Computed values

The band of the rock of CH3 bonded to Si (mixed with the antisymmetric Si-C stretch of CH3 bonded to Si; the 2nd highest in wavenumber of 3 such; 2 modes per cell) at the reacting site after the step SiMe3(NMe2) → SiMe3* + NMe2* on Ru(0001) covered by a quarter monolayer of hcp-hollow O in a (2×2) structure (1.0 nm² surface cell) was studied in DFT (PBEsol) (remark: such values missed their lab check in r2SCAN+rVV10; the product may have lower forms), where its harmonic wavenumber (intensity-weighted mean) equals 734 cm-1.

The band of the free N-H stretch of hydrogen-bonded NH2 bonded to Hf and Si (one mode per cell) at the reacting site after the step N-H* + HfCl4 → N-HfCl3* + HCl on β-Si3N4(10-10) surface terminated with 4.5 NH2 and 4.5 NH per nm² (1.3 nm² surface cell) was studied in r2SCAN+rVV10 (remark: such values missed their lab check in r2SCAN+rVV10; the product may have lower forms), where its harmonic wavenumber equals 3473 cm-1 and its harmonic wavenumber with D in place of H equals 2538 cm-1.

The band of the antisymmetric C-H stretch of CH3 bonded to N (mixed with the C-H stretch of CH3 bonded to N; the lower in wavenumber of 2 such; 2 modes per cell) at the reacting site after the step HfCp(NMe2)3 → Hf(C5H5)(NMe2)2* + NMe2* on clean p(2×2)-reconstructed Si(100) surface with asymmetric dimers (1.2 nm² surface cell) was studied in r2SCAN+rVV10 (remark: the product may have lower forms), where its harmonic wavenumber (intensity-weighted mean) equals 2991 cm-1, its anharmonic wavenumber (Morse estimate) equals 2855 cm-1 and its harmonic wavenumber with D in place of H equals 2214 cm-1.

Within PBEsol at r2SCAN's lattice, a pair made of a native N interstitial and P incorporated on the N sublattice (N_i–P_N) in Ga1 N1 (charge -1, C1 symmetry, local vibrational mode: the 3rd highest of 3 found about its light atoms, shared by the defect's P and N, in a phonon gap) (remark: its lab check passed, but had no case like this) is found to have a harmonic wavenumber of 372 cm-1.

Within r2SCAN+rVV10, the band of the O-H stretch of hydrogen-bonded OH bonded to Si (the lower in wavenumber of 2 such; 2 modes per cell) at the reacting site after the step Ge-O-H* + HfCl4 → Ge-O-HfCl3* + HCl (earlier: GeCl4 binds at O-H and loses Cl as HCl, then H2O replaces the grafted group's Cl with OH, releasing HCl (three times)) on α-cristobalite SiO2(101) with 4.9 single silanols per nm² (1.6 nm² cell) (remark: such values missed their lab check in r2SCAN+rVV10; the product may have lower forms) is found to have a harmonic wavenumber (intensity-weighted mean) of 3498 cm-1 and a harmonic wavenumber with D in place of H of 2548 cm-1.

Within rev-vdW-DF2, the band of the bend of OH bonded to two Hf (the 3rd highest in wavenumber of 3 such; 4 modes per cell) on hydroxylated m-HfO2(001) with 7.6 bridging OH/nm² (1.1 nm² surface cell) (remark: such values missed their lab check in r2SCAN+rVV10; less sure, as it couples to atoms that were held) is found to have a harmonic wavenumber (intensity-weighted mean) of 635 cm-1.

The band of the Ga-O stretch of OH bonded to Ga (one mode per cell) at the reacting site after the step O-MoO2Cl* + H2O → O-MoO2(OH)* + HCl (earlier: MoO2Cl2 binds at O-H and loses Cl as HCl) on a-InGaZnO4 (6.9 OH/nm²) (1.2 nm² surface cell) was studied in rev-vdW-DF2 (remark: such values missed their lab check in r2SCAN+rVV10; one small patch, and a learned potential made the glass; the product may have lower forms), where its harmonic wavenumber equals 519 cm-1.

The band of the C-H stretch of CH bonded to two C and Ru (5 modes per cell) at the reacting site after the step RuCp2 → Ru(C5H5)* + C5H5* on bare (110)-oriented Mo (1.1 nm² surface cell) was studied in DFT (PBEsol) (remark: such values missed their lab check in r2SCAN+rVV10; the product may have lower forms), where its harmonic wavenumber (intensity-weighted mean) equals 3162 cm-1.

B on Si's site next to C on Si's site in 3C-SiC (F-43m) (3C polytype, charge 0, Cs symmetry, local vibrational mode: the highest of 6, mostly of atoms other than the defect's C and B, in a phonon gap) was studied in HSE06 at r2SCAN's lattice (remark: its lab check passed, but had no case like this), where its harmonic wavenumber equals 722 cm-1.

Within r2SCAN meta-GGA, a pair made of Si incorporated on the Zn sublattice and Li incorporated on the Zn sublattice (SiZn–LiZn) in O1 Zn1 (charge +1, Cs symmetry, local vibrational mode: the 8th highest of 8 found about its light atoms, in a phonon gap) (remark: its lab check passed, but had no case like this; further local modes may be missing) is found to have a harmonic wavenumber of 289 cm-1, a harmonic wavenumber (³⁰Si in place of ²⁸Si at the defect's Si) of 289 cm-1 and a harmonic wavenumber (⁶Li in place of ⁷Li at the defect's Li) of 291 cm-1.

The band of the umbrella of CH3 bonded to Ga (2 modes per cell) at the reacting site after the step GaMe3 → GaMe2* + Me* on bare Ir(111) (1.0 nm² cell) was studied in rev-vdW-DF2 (remark: such values missed their lab check in r2SCAN+rVV10; the product may have lower forms), where its harmonic wavenumber (intensity-weighted mean) equals 1135 cm-1.

Within r2SCAN meta-GGA, P incorporated on the S sublattice (PS) in cubic ZnS (charge +3, C1 symmetry, further mode above the host's phonon bands: the 3rd highest of 3 calculated, largest on an S with 4 Zn as neighbours) (remark: the defect has a further local mode, which wasn't calculated; the cell may be too small) is found to have a harmonic wavenumber of 385 cm-1.

Within HSE06 at r2SCAN's lattice, a pair made of the H interstitial and a vacancy on the O sublattice (H_i–V_O) in cubic Y2O3 (Ia-3) (charge -1, C1 symmetry, local vibrational mode: the 2nd highest of 3) is found to have a harmonic wavenumber of 1123 cm-1.

The band of the bend of OH bonded to three La (mixed with the bend of OH bonded to Hf and La; the 2nd highest in wavenumber of 4 such; one mode per cell) at the reacting site after the step O-H* + O-HfCl3* → (O)2HfCl2* + HCl (earlier: HfCl4 binds at O-H and loses Cl as HCl) on hydroxylated hexagonal La2O3(0001), with 10.0 OH per nm² (1.2 nm² cell) was studied in r2SCAN+rVV10 (remark: such values missed their lab check in r2SCAN+rVV10; one of several forms of this termination; the product may have lower forms), where its harmonic wavenumber equals 736 cm-1 and its harmonic wavenumber with D in place of H equals 547 cm-1.

Within DFT (PBEsol), C on S's site next to a vacancy of S in 2H-MoS2 (P63/mmc) (2H polytype, at the measured lattice, charge -1, Cs but nearly C3v symmetry, local vibrational mode: the 3rd highest of 3) is found to have a harmonic wavenumber of 529 cm-1.

Within r2SCAN meta-GGA, a pair made of the H interstitial and P incorporated on the Te sublattice (H_i–P_Te) in Te1 Zn1 (charge 0, C3v symmetry, local vibrational mode: the 2nd highest of 7 found about its light atoms, a bend or wag of H across its bond to P, 2-fold degenerate) (remark: the defect has a further local mode, which wasn't calculated) is found to have a harmonic wavenumber of 523 cm-1, a harmonic wavenumber (64-site cell, one k-point) of 549 cm-1 and a harmonic wavenumber (D in place of the defect's H) of 396 cm-1.

Within PBEsol at r2SCAN's lattice, a pair made of Zn incorporated on the In sublattice and N incorporated on the O sublattice (ZnIn–NO) in bixbyite In2O3 (charge +4, C1 symmetry, local vibrational mode: the highest of 4 found about its light atoms) (remark: its lab check passed, but had no case like this; the defect has a further local mode, which wasn't calculated) is found to have a harmonic wavenumber of 1325 cm-1.

Within RPBE, Sb on Ge's site next to interstitial O in diamond-cubic Ge (Fd-3m) (at the measured lattice, charge +1, C1 symmetry, local vibrational mode: the 2nd highest of 2) is found to have a harmonic wavenumber (64-site cell, one k-point) of 429 cm-1.

Within r2SCAN+rVV10, the band of the rock of CH3 bonded to Si (mixed with the antisymmetric Si-C stretch of CH3 bonded to Si; the 2nd highest in wavenumber of 3 such; 2 modes per cell) at the reacting site after the step SiMe3(NMe2) → SiMe3* + NMe2* on bare (111)-oriented Ag (1.2 nm² surface cell) (remark: such values missed their lab check in r2SCAN+rVV10; the product may have lower forms) is found to have a harmonic wavenumber (intensity-weighted mean) of 727 cm-1 and a harmonic wavenumber with D in place of H of 571 cm-1.